Simulation summary

formula & space group & method & mean Bader basin volume (Mg) [Å³] & mean Bader basin volume (Pt) [Å³] & mean Bader basin volume (Al) [Å³] \\
\hline
orthorhombic MgPtAl$_4$ & Cmcm & r²SCAN & 6.7 & 38.0 & 15.2 \\